Simulation summary

tetragonal Mg2BC2 (I4/mmm) by HSE06 (remark: doubtful: the cell and its end members may not have kept one structure) -> mixing enthalpy with respect to C2/m Mg2C3 and C2/m Mg2B3 -132.5 meV per atom